DFT results

orthorhombic Cu₃Si (space group No. 44) by r2SCAN -> reflectance at a wavelength of 450 nm 61 %, reflectance at a wavelength of 550 nm 62 %, reflectance at a wavelength of 633 nm 62 %, reflectance at a wavelength of 650 nm 62 %